the gas-phase dissociative electron attachment e⁻ + RhCp(cod) → Rh(cod) + Cp⁻, cod: 1,5-cyclooctadiene
functional: r2SCAN-D4//ωB97X-D3(BJ)
remark: not checked against measurements
thermodynamic threshold energy at 0 K: 2.20 eV

dissociative attachment process e + TaCl$_4$(NSi$_2$H$_6$) → Cl⁻ + TaCl$_3$(NSi$_2$H$_6$) in the gas phase
functional: PBE0-D3(BJ)//ωB97X-D3(BJ)
remark: not checked against measurements
thermodynamic threshold energy at 0 K: 0.34 eV

gas-phase reaction e + MgI(NH$_2$) → NH$_2$⁺ + MgI + 2e
functional: r2SCAN-D4//ωB97X-D3(BJ)
remark: not checked against measurements
thermodynamic threshold energy at 0 K: 14.37 eV

gas-phase dissociative electron attachment e⁻ + GeMe(NH2)3 → GeMe(NH2)2 + NH2⁻
functional: ωB97M-V//ωB97X-D3(BJ)
remark: not checked against measurements
thermodynamic threshold energy at 0 K: 3.08 eV

the gas-phase ion-pair formation e⁻ + MnMe(CO)2 → Mn(CO)2⁺ + CH3⁻ + e⁻
functional: CCSD(T)//ωB97X-D3(BJ)
remark: not checked against measurements
thermodynamic threshold energy at 0 K: 8.71 eV

reaction Ru(CO)$_3$(OH$_2$)(g) + e⁻ → Ru(CO)$_2$(OH$_2$)⁺(g) + CO(g) + 2e⁻
functional: ωB97M-V//ωB97X-D3(BJ)
remark: not checked against measurements; far from the other functionals
thermodynamic threshold energy at 0 K: 8.03 eV

gas-phase dissociative ionization e⁻ + Ir(thd)(CO) → Ir(thd) + CO⁺ + 2 e⁻, thd: 2,2,6,6-tetramethyl-3,5-heptanedionato
functional: B2GP-PLYP-D3(BJ)//ωB97X-D3(BJ)
remark: not checked against measurements
thermodynamic threshold energy at 0 K: 17.30 eV

the gas-phase dissociative ionization e⁻ + SnH3I → SnH2I⁺ + H + 2 e⁻
functional: ωB97M-V//ωB97X-D3(BJ)
remark: not checked against measurements
thermodynamic threshold energy at 0 K: 10.64 eV

gas-phase dissociative ionization e⁻ + ZrCl3(OEt) → ZrCl3⁺ + OEt + 2 e⁻
functional: ωB97M-V//ωB97X-D3(BJ)
remark: not checked against measurements; a structure keeps a stray imaginary mode
thermodynamic threshold energy at 0 K: 12.83 eV

dissociative electron attachment to gas-phase CrO$_2$I$_2$ yielding CrOI$_2$⁻ + O
functional: r2SCAN-D4//ωB97X-D3(BJ)
remark: not checked against measurements; the double hybrid and the other functionals disagree
thermodynamic threshold energy at 0 K: 1.97 eV

gas-phase DEA channel GeCl(NH$_2$)$_2$ + e⁻ → GeCl(NH$_2$)⁻ + NH$_2$
functional: PBE0-D3(BJ)//ωB97X-D3(BJ)
remark: not checked against measurements
thermodynamic threshold energy at 0 K: 0.90 eV

TaH$_2$Cl⁺ formation from gas-phase TaH$_2$Cl$_2$ (e⁻ + TaH$_2$Cl$_2$ → TaH$_2$Cl⁺ + Cl + 2e⁻)
functional: B2GP-PLYP-D3(BJ)//ωB97X-D3(BJ)
remark: not checked against measurements
thermodynamic threshold energy at 0 K: 12.78 eV

F⁻ formation from gaseous AsFCl by electron-induced ion-pair dissociation, leaving AsCl⁺
functional: ωB97M-V//ωB97X-D3(BJ)
remark: not checked against measurements
thermodynamic threshold energy at 0 K: 9.92 eV

the gas-phase dissociative electron attachment e⁻ + Pt(MeCp)Me3 → Pt(MeCp)Me2⁻ + CH3
functional: B2GP-PLYP-D3(BJ)//ωB97X-D3(BJ)
remark: not checked against measurements
thermodynamic threshold energy at 0 K: 0.67 eV

gas-phase dissociative ionization e⁻ + InHMeCl → InHCl⁺ + CH3 + 2 e⁻
functional: r2SCAN-D4//ωB97X-D3(BJ)
remark: not checked against measurements
thermodynamic threshold energy at 0 K: 9.92 eV

the gas-phase dissociative electron attachment e⁻ + MoCpMe(CO) → MoMe(CO)⁻ + Cp
functional: B2GP-PLYP-D3(BJ)//ωB97X-D3(BJ)
remark: not checked against measurements; a ground state's spin is unsure
thermodynamic threshold energy at 0 K: 3.42 eV